Computed values

Formula & Symmetry & Functional & Mean atomic volume [A^3/atom] \\
\hline
Al$_3$W$_2$Ge & P1 & r2SCAN & 15 \\